First-principles data

compound & system & method & remark & result \\
\hline
free pair of neutral bromine and yttrium atoms & positive sign corresponds to δ+ on Y, lowest electronic state obtained & scalar-relativistic r²SCAN & - & dipole moment at a separation of 2.2 Å 1.32 D \\
gaseous GaMe3(CO) & name: carbonyltrimethylgallium & ωB97M-V without VV10//ωB97X-D3(BJ) & - & magnitude of the dipole moment 1.20 D \\
free pair of neutral copper and mercury atoms & positive sign corresponds to δ+ on Hg, lowest electronic state obtained & scalar-relativistic r²SCAN & - & dipole moment at a separation of 0.35 Å -1.87 D; dipole moment at a separation of 0.4 Å -2.84 D; dipole moment at a separation of 0.45 Å -1.38 D; dipole moment at a separation of 0.5 Å -1.73 D; dipole moment at a separation of 0.6 Å -0.89 D; dipole moment at a separation of 0.7 Å 0.01 D \\
gaseous Mo(EtCp)(CO)2(NO) & - & PBE0-D3(BJ) & - & magnitude of the dipole moment 4.10 D; energy of the highest occupied molecular orbital -6.31 eV; theoretical HOMO-LUMO separation 4.57 eV; ZPVE 437.1 kJ/mol; standard molar entropy S°_m(298 K) 500 J/(mol K); harmonic wavenumber of the strongest infrared band 1827 cm^-1 \\
gaseous Sb(NH2)2 & name: diamidoantimony & ωB97M-V without VV10//ωB97X-D3(BJ) & - & magnitude of the dipole moment 0.40 D \\
gaseous MgCp(vinyl) & - & PBE0-D3(BJ) & - & magnitude of the dipole moment 1.02 D; energy of the highest occupied molecular orbital -6.95 eV; theoretical HOMO-LUMO separation 6.56 eV; ZPVE 327.4 kJ/mol; standard molar entropy S°_m(298 K) 385 J/(mol K); harmonic wavenumber of the strongest infrared band 804 cm^-1 \\
gaseous SnH(vinyl) & name: hydrido(vinyl)tin & ωB97M-V without VV10//ωB97X-D3(BJ) & - & magnitude of the dipole moment 0.76 D \\
an isolated pair of neutral As and Lu atoms & lowest electronic state found, positive if the Lu end is positive & scalar-relativistic r²SCAN & - & dipole moment at a separation of 0.35 Å -0.93 D; dipole moment at a separation of 0.4 Å 1.22 D; dipole moment at a separation of 0.45 Å 2.57 D; dipole moment at a separation of 0.5 Å 2.87 D; dipole moment at a separation of 0.6 Å 4.26 D; dipole moment at a separation of 0.7 Å 4.44 D \\
gaseous RhH(CH2CHCH2)(SiH3)(CO) & - & ωB97X-D3(BJ) & - & permanent electric dipole moment (μ) 2.32 D \\
gaseous Rh(C2H5)ClI(CO) & - & ωB97X-D3(BJ) & - & permanent electric dipole moment (μ) 2.72 D \\
free pair of neutral vanadium and yttrium atoms & positive sign corresponds to δ+ on Y, lowest electronic state obtained & scalar-relativistic r²SCAN & - & dipole moment at a separation of 0.25 Å 1.07 D; dipole moment at a separation of 0.3 Å 1.55 D; dipole moment at a separation of 0.35 Å 1.42 D; dipole moment at a separation of 0.4 Å 1.32 D; dipole moment at a separation of 0.45 Å 0.02 D; dipole moment at a separation of 0.5 Å 1.98 D \\
gaseous LaCp & name: (cyclopentadienyl)lanthanum & ωB97M-V without VV10//ωB97X-D3(BJ) & a ground state's spin is unsure; spin-contaminated & magnitude of the dipole moment 0.69 D \\
gaseous InH2(OH) & - & PBE0-D3(BJ) & - & magnitude of the dipole moment 1.90 D; energy of the highest occupied molecular orbital -8.27 eV; theoretical HOMO-LUMO separation 6.74 eV; ZPVE 65.2 kJ/mol; standard molar entropy S°_m(298 K) 276 J/(mol K); harmonic wavenumber of the strongest infrared band 541 cm^-1 \\
gaseous InHCl & name: chlorohydridoindium & ωB97M-V without VV10//ωB97X-D3(BJ) & - & magnitude of the dipole moment 2.81 D \\
gaseous SiH3(CF3) & name: (trifluoromethyl)silane & ωB97M-V without VV10//ωB97X-D3(BJ) & - & magnitude of the dipole moment 2.31 D \\
free pair of neutral selenium and antimony atoms & positive sign corresponds to δ+ on Sb, lowest electronic state obtained & scalar-relativistic r²SCAN & - & dipole moment at a separation of 0.7 Å -1.98 D; dipole moment at a separation of 0.8 Å -2.02 D; dipole moment at a separation of 0.9 Å -1.39 D; dipole moment at a separation of 1 Å -1.08 D; dipole moment at a separation of 1.1 Å -0.97 D; dipole moment at a separation of 1.2 Å -0.94 D \\
free pair of neutral phosphorus and tungsten atoms & positive sign corresponds to δ+ on W, lowest electronic state obtained & scalar-relativistic r²SCAN & - & dipole moment at a separation of 2 Å 3.39 D \\
gaseous Rh(CH2CHCH2)2(OOH) & - & ωB97X-D3(BJ) & - & permanent electric dipole moment (μ) 3.41 D \\
gaseous Al(SH)3 & name: tris(sulfanyl)aluminium & ωB97M-V without VV10//ωB97X-D3(BJ) & - & magnitude of the dipole moment 0.05 D \\
gaseous Si(nPr)Cl & name: chloro(propyl)silicon & ωB97M-V without VV10//ωB97X-D3(BJ) & - & magnitude of the dipole moment 1.89 D \\
an isolated pair of neutral Pd and Sb atoms & lowest electronic state found, positive if the Sb end is positive & scalar-relativistic r²SCAN & - & dipole moment at a separation of 0.35 Å -1.99 D; dipole moment at a separation of 0.4 Å -2.38 D; dipole moment at a separation of 0.45 Å -2.39 D; dipole moment at a separation of 0.5 Å -3.13 D; dipole moment at a separation of 0.6 Å 1.91 D; dipole moment at a separation of 0.7 Å 1.31 D \\
free pair of neutral chromium and copper atoms & positive sign corresponds to δ+ on Cu, lowest electronic state obtained & scalar-relativistic r²SCAN & - & dipole moment at a separation of 0.6 Å -0.67 D; dipole moment at a separation of 0.7 Å -3.18 D; dipole moment at a separation of 0.8 Å -3.70 D; dipole moment at a separation of 0.9 Å -4.08 D; dipole moment at a separation of 1 Å -4.15 D; dipole moment at a separation of 1.1 Å -3.88 D \\
gaseous Si(CH2)(CH3)2(OCH3) & - & ωB97X-D3(BJ) & - & permanent electric dipole moment (μ) 1.16 D \\
free pair of neutral sulfur and selenium atoms & positive sign corresponds to δ+ on Se, lowest electronic state obtained & scalar-relativistic r²SCAN & - & dipole moment at a separation of 1.1 Å 0.12 D; dipole moment at a separation of 1.2 Å 0.04 D; dipole moment at a separation of 1.3 Å 0.04 D; dipole moment at a separation of 1.4 Å 0.09 D; dipole moment at a separation of 1.5 Å 0.17 D; dipole moment at a separation of 1.6 Å 0.26 D \\